DFT results

HSE06+D3(BJ) gives monoclinic MoWS2Se2 (Cm) an energy of mixing ΔE_mix (reference states: MoSSe and WSSe, both in space group Cm) of -2.712 meV/atom.
r²SCAN predicts that tetragonal NaHgSbS4 (I-4) (lattice parameters set to NaHgPS4 values) has a calculated E_g (direct) of 2.096 eV.
r²SCAN gives orthorhombic Y2Mn4SnSi3 (Amm2) a calculated band gap of 0.00 eV.
r²SCAN gives trigonal BaInGe (P3m1) a ΔE_f of -0.61 eV/atom.
r²SCAN gives monoclinic Ga2SeTe2 (Cc) ((010) in-plane biaxial strain of -0.5%) a total energy per atom referenced to zero strain of 0.285 meV/atom and an avg. in-plane stress (+ = tension) of -0.305 GPa.
r2SCAN+SOC predicts that monoclinic VTaGe4 (C2/m) (under 5 GPa) has a near-Fermi-level density of states (DOS, window half-width ≈ 0.2 eV) of 0.318 states/eV per atom.
HSE06 gives tetragonal CuHg2GaS4 (I-4) a CBM effective mass of 0.11 m_e.
HSE06 gives tetragonal LuNbS4 (I41/a) a calculated band gap of 1.43 eV.
BEEF-vdW gives rhombohedral Ga3BP4 (R3m) an isotropic aggregate V_S of 3.891 km s⁻¹ and a Θ_D (elastic) of 483.6 K.
PET-OMAD-S (machine-learned potential) gives arsenopyrite iron arsenic sulfide (remark: without LO-TO splitting) a highest optical phonon frequency at Γ of 460 cm-1.
HSE06 predicts that tetragonal SrCr2C2 (I4/mmm) has an elastic modulus C13 of 30.15 GPa, an elastic modulus C33 of 141.1 GPa, an elastic modulus C44 of 15.51 GPa, a largest local magnetic moment (spin contribution) of 2.267 μ_B, a ν_VRH of 0.265 and a v_L (polycrystal) of 5.745 km s⁻¹.
r²SCAN gives hexagonal Y3CuAl3Ge2 (P-62m) a ΔE_f of -0.74 eV/atom.
PBEsol predicts that tetragonal TiRu2Al3 (P4/mmm) (lattice parameters set to TiCo2Al3 values) has a basal-plane resistivity due to electron-phonon scattering at room temperature of 12.77 μΩ·cm, a c-axis ρ_e-ph at room temperature of 24.19 μΩ·cm, an electron-phonon interaction constant lambda of 0.434 and an electronic mean free path at room temperature of 5.743 nm.
r²SCAN gives rhombohedral Ga7P2As4Sb (R3m) a volume of 22.8 Å³/atom.
HSE06 gives Cd2OTe (P3m1) (at 1 GPa) a calculated band gap of 0.00 eV.
SOGGA gives HfPt (P4/nmm) a near-Fermi-level density of states (DOS, window half-width ≈ 0.2 eV) of 0.874 states/eV per atom and a Fermi-surface average of v_F of 3.642 10⁵ m/s.
PBEsol gives cubic In4Sb3Bi (P-43m) ((001) in-plane biaxial strain of +1.5%) a frequency of the lowest Γ-point optical mode (negative values denote imaginary frequencies) of 29.28 cm-1.
evGW@r2SCAN predicts that hexagonal lithium niobite (LiNbO2) (P63/mmc) (uniaxial [11-20] strain of -1%) has a calculated band gap of 2.67 eV.
rVV10 predicts that HfIn3N4 (Pm-3m) (+0.8% biaxial strain in the (110) plane) has a near-Fermi-level density of states (DOS, window half-width ≈ 0.2 eV) of 0.279 states/eV per atom, a total energy per atom referenced to zero strain of 1.218 meV/atom and an avg. in-plane stress (+ = tension) of 1.996 GPa.
PBEsol gives CuMn2As2O8 (P-1) a magnetization M of 0.69 μB/atom.
PET-OMat-S (machine-learned potential) predicts that trigonal WSi2C3 (P3m1) has a volume of 11.3 Å³/atom.
PET-OMat-S+D3(BJ) (machine-learned potential) gives orthorhombic BeZnS2 (Pmc21) a volume of 16.5 Å³/atom.
PBEsol predicts that rhombohedral strontium hexafluoroplumbate (SrPbF6) (R-3) has an incompressibility of 44 GPa.
HSE06 gives monoclinic SrCa2In3Bi6 (C2/m) a ΔE_f of -0.43 eV/atom.